Calculated properties

We ran DD-RSH-CAM on a magnesium interstitial defect in ordered Ge$_{0.25}$Si$_{0.75}$ [P$\bar{4}$m2] (an ordered alloy) and found that its distance from the Mg atom to its nearest neighbour, Si (charge +1) is 2.53 Å.